formula & symmetry & system & theory & remark & result \\
\hline
wurtzite GaN co-doped with Ca (8.33% of cation sites) and Si (8.33% of cation sites) & - & (0001) layer biaxially strained by -2%, one quasi-random Ga$_{40}$Ca$_4$Si$_4$N$_{48}$ structure, one polar domain & r²SCAN+rVV10 & this method missed its lab check & piezoelectric constant d33,f of a clamped film (along its normal) 1.25 pm/V \\
RhCl on O/Rh(111) at an O precoverage of 7.9 atoms/nm² & - & surface cell area 1.01 nm² & r²SCAN+rVV10//rev-vdW-DF2 & the same calculation in rev-vdW-DF2 missed its lab check on clean surfaces; the layer rearranges into a higher form than its reference, and a lower one may exist; the search may have missed a lower arrangement of the layer; the slab's lower magnetic state isn't used & formation energy (against Rh(s), HCl(g) and H2(g)) 0.87 eV; change in adsorption energy from the clean surface (positive if weaker) 0.76 eV \\
B3-type GaN:Si with cation-site occupancies of 18.8% Si and 6.25% compensating vacancies & - & zero external stress, random alloy modelled by one Ga$_{36}$Si$_9$N$_{48}$ SQS & r²SCAN+rVV10 & - & volume per cation site 21.58 Å³ \\
indium-doped wurtzite AlN (8.33% of cation sites) & - & (0001) layer biaxially strained by -3%, one quasi-random Al$_{44}$In$_4$N$_{48}$ structure, one polar domain & DFT-PBEsol & the same calculation in r2SCAN+rVV10 missed its lab check & piezoelectric constant d33,f of a clamped film (along its normal) 2.36 pm/V \\
one Cs atom on free-standing graphene with a six-atom hole (one ring) whose 6 rim atoms each carry one F & - & at the transition state for passing through & r²SCAN+rVV10 & - & distance from the sheet's mid-plane 0.00 Å; Bader charge of Cs 0.92 e; shortest Cs-F distance 2.63 Å; shortest Cs-C distance 3.15 Å; deformation energy of the sheet 3.34 eV \\
hydroxylated monoclinic ZrO$_2$($\bar{1}$11) surface (4.5 bridging OH/nm²) & - & C atom (bonded to O and 2 C, and to O of the surface) of intact adsorbed acetylacetone (enol), at a coverage of 0.75/nm² & r²SCAN ΔSCF on r²SCAN+rVV10 geometries & its lab check passed, but had no case like this; at best metastable, as a reacted form is lower; a bond of the surface opens & core-level C 1s binding energy (from the vacuum level of the adsorbate-free surface, calibrated to one measured line) 292.89 eV \\
amorphous In-Ga-Zn-O (In:Ga:Zn = 2:1:2) & - & In atom (bonded to 5 O at 2.07 to 2.26 Å), quenched, defect-free, sample ID 2 & r²SCAN with semicore states & such values missed their lab check, which had only other elements; a learned potential made the glass & quadrupole coupling C_Q of ¹¹⁵In -245 MHz \\
iron & Im$\bar{3}$m & under [111] uniaxial tensile stress & DFT-PBEsol & past the first instability in PBEsol & shortest Fe-Fe distance (among the unstrained crystal's neighbours, at the highest stress) 2.39 Å; longest Fe-Fe distance (among the unstrained crystal's neighbours, at the highest stress) 3.14 Å \\